DFT results

Sn2Pt9Y (#123) | r²SCAN | mean Bader basin volume (Y) 12.0 Å³ | mean Bader basin volume (Pt) 17.8 Å³ | mean Bader basin volume (Sn) 13.6 Å³